Computed values

formula  space group  case  functional  remark  lowest zone-center optical phonon frequency (negative if imaginary) [cm^-1]
Ni2Pd2PtFe3  Amm2  -  PET-OMat-S (machine-learned potential)  -  90.55
C18Br6  Fdd2  -  HSE06+D3(BJ)  -  14.19
Fe4CoNi15  P4/mmm  -  SevenNet-l3i5 (machine-learned potential)  -  66.72
LaLuMn2Al6  Fm-3m  -  r2SCAN  -  -27.35
Nb3TeBr7  P3m1  -  SevenNet-l3i5+D3(BJ) (machine-learned potential)  -  59.16
C22H14N2  P21/c  at 1 GPa  rVV10  -  44.32
GaRh5As  P4/mmm  -  PET-OMat-S (machine-learned potential)  -  95.73
InHfSc2  P4/mmm  -  HSE12s  -  98.69
PdSrTe  I41md  -  PET-OMat-S (machine-learned potential)  -  41.39
InMnNb6  Pm-3  -  PET-OMat-S (machine-learned potential)  -  74.91
Ni2SrP2  I4/mmm  -  SevenNet-l3i5 (machine-learned potential)  -  21.14
Sn8NiCu  C222  -  PET-OMat-S (machine-learned potential)  -  43.18
Sb4AlP5  I-4m2  -  PET-OMat-S (machine-learned potential)  -  -61.12
Al4Ga2N3As3  Cm  -  MACE-MPA-0 (machine-learned potential)  doubtful: it relaxed to a cell whose proportions differ from the given one's by over 8%  60.83
MnFe5Al4  P4/mmm  -  MACE-MPA-0 (machine-learned potential)  -  98.80
NiPd8Fe2  C2/m  -  EAM (force field)  -  88.65